HSE06 (partly with r2SCAN force constants) + T-matrix and Boltzmann transport run on zincblende GeSi, substitutional Au on the Ge site (AuGe), ordered approximant, net defect charge +1 e, e-ph scattering omitted (remark: the same calculation in r2SCAN missed its lab check on dopants that give free carriers; rough, as it's largely extrapolated to long waves; rough, as its electronic state depends on the k-points; the real, disordered material conducts heat much less well; rough, as an atom is too loosely held to be harmonic; the force constants are rough) finished: lattice thermal conductivity κL (300 K, 1e21 defects/cm³) = 2.88 W/(m K)
HSE06 (partly with r2SCAN force constants) + T-matrix and Boltzmann transport run on monoclinic gallium sesquioxide, substitutional Se on the O site (SeO), threefold-coordinated O site with two octahedral Ga neighbors, charge state +2, Se relaxed off-site, no free-carrier scattering, 1×10²⁰ defects/cm³, direction-averaged (remark: the same calculation in r2SCAN missed its lab check on dopants that give free carriers; the defect's scattering is probably a little low) finished: lattice thermal conductivity at 300 K with a boundary scattering length of 20 nm = 4.52 W/(m K), lattice thermal conductivity at 300 K with a boundary scattering length of 100 nm = 6.66 W/(m K), lattice thermal conductivity at 300 K with a boundary scattering length of 1000 nm = 9.70 W/(m K)
HSE06 (partly with r2SCAN force constants) + T-matrix and Boltzmann transport run on 4H-carborundum, interstitial N (Nᵢ), 4H, q = -1, n_def = 1×10²⁰ cm⁻³, without phonon-carrier scattering, isotropic average (remark: the same calculation in r2SCAN missed its lab check on dopants that give free carriers; the defect's scattering is probably a little low; from a small supercell, whose images affect the defect strongly) finished: lattice thermal conductivity at 300 K with defect scattering from force-constant changes only (defect mass neglected) = 189 W/(m K)
PBEsol (partly with r2SCAN force constants) + T-matrix and Boltzmann transport run on AlN (aluminium nitride), interstitial Cr (Crᵢ), 1 × 10^20 defects per cm^3, each with charge +3 and 3 unpaired electrons, no scattering by free carriers, mean over crystal directions (remark: the same calculation in r2SCAN missed its lab check on dopants that give free carriers; the defect's scattering is probably a little low; leaves out scattering by the defect's spin or reorientation) finished: lattice thermal conductivity at 300 K with defect scattering from force-constant changes only (defect mass neglected) = 144 W/(m K)
r2SCAN + T-matrix and Boltzmann transport run on GaAs (gallium monoarsenide), substitutional Nb on the Ga site (NbGa), net charge: +1, unpaired electrons: 1, free-carrier scattering omitted (remark: this method missed its lab check on dopants that give free carriers; the defect's scattering is probably a little low; leaves out scattering by the defect's spin or reorientation; sensitive to a small gap between the defect's levels) finished: lattice thermal conductivity at 300 K for a defect concentration of 1 × 10¹⁷ cm⁻³ = 42.5 W/(m K), κ_lat(300 K) at a defect concentration of 1×10¹⁸ cm⁻³ = 41.9 W/(m K), κ_lat(300 K) at a defect concentration of 1×10¹⁹ cm⁻³ = 37.7 W/(m K), kph (300 K, defect conc. 1e20 cm⁻³) = 23.7 W/(m K), lattice thermal conductivity κL (300 K, 1e21 defects/cm³) = 9.40 W/(m K)
HSE06 (partly with r2SCAN force constants) + T-matrix and Boltzmann transport run on GaP (gallium monophosphide), interstitial As (Asᵢ), -1 charge state, 1 × 10²⁰ defects per cm³, excluding phonon scattering by free carriers (remark: the same calculation in r2SCAN missed its lab check on dopants that give free carriers; the defect's scattering is probably a little low; from a small supercell, whose images affect the defect strongly) finished: lattice thermal conductivity at 300 K with defect scattering from force-constant changes only (defect mass neglected) = 26.8 W/(m K)
r2SCAN + T-matrix and Boltzmann transport run on zinc-blende InAs in F-43m, Cr on In's site, charge +1, 2 unpaired electrons, no free-carrier scattering, 1e20 defects/cm³ (remark: this method missed its lab check on dopants that give free carriers; leaves out scattering by the defect's spin or reorientation; the host's gap nearly or wholly closes in this functional) finished: phonon thermal conductivity at 300 K with the defect's mass mismatch but unchanged force constants = 20.8 W/(m K)
r2SCAN + T-matrix and Boltzmann transport run on diamond cubic Si in Fd-3m, Sr on Si's site, charge +1, 1 unpaired electron, Sr relaxed off the site, no free-carrier scattering (remark: this method missed its lab check on dopants that give free carriers; leaves out scattering by the defect's spin or reorientation; rough, as its spin state depends on the k-points; rough, as an atom is too loosely held to be harmonic) finished: lattice thermal conductivity at 300 K for a defect concentration of 1 × 10¹⁷ cm⁻³ = 163 W/(m K), κ_lat(300 K) at a defect concentration of 1×10¹⁸ cm⁻³ = 154 W/(m K), κ_lat(300 K) at a defect concentration of 1×10¹⁹ cm⁻³ = 114 W/(m K), kph (300 K, defect conc. 1e20 cm⁻³) = 45.3 W/(m K)
PBEsol (partly with r2SCAN force constants) + T-matrix and Boltzmann transport run on zinc-blende ZnSe in F-43m, F on Se's site, charge +1, F relaxed off the site, no free-carrier scattering, 1e20 defects/cm³ (remark: the same calculation in r2SCAN missed its lab check on dopants that give free carriers; rough, as a distortion around the defect is nearly unstable) finished: phonon thermal conductivity at 300 K with the defect's mass mismatch but unchanged force constants = 16.9 W/(m K)
HSE06 (partly with r2SCAN force constants) + T-matrix and Boltzmann transport run on wurtzite BeO in P63mc, C on Be's site, charge -2, C relaxed off the site, like an interstitial beside a vacancy, no free-carrier scattering, 1e20 defects/cm³, averaged over directions (remark: the same calculation in r2SCAN missed its lab check on dopants that give free carriers; the defect's scattering is probably a little low) finished: phonon thermal conductivity at 300 K with defect-induced force-constant changes but no mass difference = 129 W/(m K)
HSE06 (partly with r2SCAN force constants) + T-matrix and Boltzmann transport run on beta-trisilicon tetranitride, substitutional H on the N site (HN), Wyckoff 2c N site on the threefold axis, charge state -2, H displaced off the site like an interstitial next to a vacancy, without free-carrier scattering, defect density 1×10^20 cm^-3, averaged over directions (remark: the same calculation in r2SCAN missed its lab check on dopants that give free carriers; the defect's scattering is probably a little low; this method makes the pure crystal's conductivity far too high; rough, as an atom is too loosely held to be harmonic) finished: phonon thermal conductivity at 300 K with defect-induced force-constant changes but no mass difference = 82.4 W/(m K)
HSE06 (partly with r2SCAN force constants) + T-matrix and Boltzmann transport run on cubic diamond (carbon), substitutional La (LaC), 1 × 10²⁰ cm⁻³ neutral defects, each with 1 unpaired spin (remark: the same calculation in r2SCAN missed its lab check; leaves out scattering by the defect's spin or reorientation; rough, as its electronic state depends on the k-points; the force constants are rough) finished: lattice thermal conductivity at 300 K with a boundary scattering length of 20 nm = 59.2 W/(m K), lattice thermal conductivity at 300 K with a boundary scattering length of 100 nm = 147 W/(m K), lattice thermal conductivity at 300 K with a boundary scattering length of 1000 nm = 248 W/(m K)
r2SCAN + T-matrix and Boltzmann transport run on InN (indium mononitride), substitutional vanadium on the In site, charge state +2, free-carrier scattering neglected, defect concentration 1 × 10²⁰ cm⁻³, directionally averaged (remark: this method missed its lab check on dopants that give free carriers; the change in the bonds probably reaches beyond the atoms calculated) finished: phonon thermal conductivity at 300 K with the defect's mass mismatch but unchanged force constants = 78.6 W/(m K)
PBEsol (partly with r2SCAN force constants) + T-matrix and Boltzmann transport run on zincblende boron monoarsenide, interstitial Ti (Tiᵢ), defect charge +1, spin moment 3 μB, concentration 1·10²⁰ cm⁻³, neglecting scattering by free electrons and holes (remark: the same calculation in r2SCAN missed its lab check on dopants that give free carriers; leaves out scattering by the defect's spin or reorientation) finished: lattice thermal conductivity at 300 K with defect scattering from force-constant changes only (defect mass neglected) = 139 W/(m K)
HSE06 (partly with r2SCAN force constants) + T-matrix and Boltzmann transport run on ZnTe (zinc telluride), substitutional N on the Te site (NTe), q = -1, without phonon-carrier scattering (remark: the same calculation in r2SCAN missed its lab check on dopants that give free carriers; the defect's scattering is probably a little low) finished: lattice thermal conductivity at 300 K for a defect concentration of 1 × 10¹⁷ cm⁻³ = 17.9 W/(m K), κ_lat(300 K) at a defect concentration of 1×10¹⁸ cm⁻³ = 17.8 W/(m K), κ_lat(300 K) at a defect concentration of 1×10¹⁹ cm⁻³ = 16.9 W/(m K), kph (300 K, defect conc. 1e20 cm⁻³) = 12.4 W/(m K), lattice thermal conductivity κL (300 K, 1e21 defects/cm³) = 5.11 W/(m K)
HSE06 (partly with r2SCAN force constants) + T-matrix and Boltzmann transport run on monoclinic hafnium(IV) oxide, substitutional Mn on the Hf site (MnHf), charge -2, 5 unpaired electrons, no free-carrier scattering, 1×10²⁰ defects/cm³, axes a < b < c (remark: the same calculation in r2SCAN missed its lab check on dopants that give free carriers; the defect's scattering is probably a little low; leaves out scattering by the defect's spin or reorientation; the host's anharmonic force constants fit less well than usual) finished: lattice thermal conductivity κ_lat in the [100] direction at 300 K = 11.8 W/(m K), κL along b at 300 K = 12.5 W/(m K), lattice thermal conductivity κL along c* at 300 K = 10.1 W/(m K)
PBEsol (partly with r2SCAN force constants) + T-matrix and Boltzmann transport run on cubic boron monophosphide, substitutional Cr on the B site (CrB), q = -1, without phonon-carrier scattering (remark: the same calculation in r2SCAN missed its lab check on dopants that give free carriers; from a small supercell, whose images affect the defect strongly) finished: lattice thermal conductivity at 300 K for a defect concentration of 1 × 10¹⁷ cm⁻³ = 491 W/(m K), κ_lat(300 K) at a defect concentration of 1×10¹⁸ cm⁻³ = 458 W/(m K), κ_lat(300 K) at a defect concentration of 1×10¹⁹ cm⁻³ = 336 W/(m K), kph (300 K, defect conc. 1e20 cm⁻³) = 166 W/(m K), lattice thermal conductivity κL (300 K, 1e21 defects/cm³) = 60.0 W/(m K)
r2SCAN + T-matrix and Boltzmann transport run on c-diindium trioxide, substitutional As on the O site (AsO), 1E20 defects/cm3 of charge +3, As shifted off its lattice site (interstitial-like, adjacent vacancy), phonon scattering by carriers not included (remark: this method missed its lab check on dopants that give free carriers; the defect's scattering is probably a little low) finished: lattice thermal conductivity at 300 K with a boundary scattering length of 20 nm = 2.78 W/(m K), lattice thermal conductivity at 300 K with a boundary scattering length of 100 nm = 3.83 W/(m K), lattice thermal conductivity at 300 K with a boundary scattering length of 1000 nm = 5.75 W/(m K)
HSE06 (partly with r2SCAN force constants) + T-matrix and Boltzmann transport run on GaN (gallium mononitride), interstitial Zn (Znᵢ), neutral defects, 1 × 10²⁰ cm⁻³, directionally averaged (remark: the same calculation in r2SCAN missed its lab check) finished: lattice thermal conductivity at 300 K with a boundary scattering length of 20 nm = 14.4 W/(m K), lattice thermal conductivity at 300 K with a boundary scattering length of 100 nm = 28.5 W/(m K), lattice thermal conductivity at 300 K with a boundary scattering length of 1000 nm = 52.4 W/(m K)
PBEsol (partly with r2SCAN force constants) + T-matrix and Boltzmann transport run on ZnO (zinc monoxide), substitutional Au on the Zn site (AuZn), q = +1, Au relaxed off-site, no electron–phonon scattering, defect density 1e20 cm⁻³, isotropic average (remark: the same calculation in r2SCAN missed its lab check on dopants that give free carriers; the defect's scattering is probably a little low; sensitive to a small gap between the defect's levels) finished: phonon thermal conductivity at 300 K with defect-induced force-constant changes but no mass difference = 35.6 W/(m K)
HSE06 (partly with r2SCAN force constants) + T-matrix and Boltzmann transport run on Ge (germanium), interstitial Co (Coᵢ), defect charge +1, spin moment 2 μB, concentration 1·10²⁰ cm⁻³, neglecting scattering by free electrons and holes (remark: the same calculation in r2SCAN missed its lab check on dopants that give free carriers; leaves out scattering by the defect's spin or reorientation) finished: lattice thermal conductivity at 300 K with a boundary scattering length of 20 nm = 7.77 W/(m K), lattice thermal conductivity at 300 K with a boundary scattering length of 100 nm = 16.6 W/(m K), lattice thermal conductivity at 300 K with a boundary scattering length of 1000 nm = 30.2 W/(m K)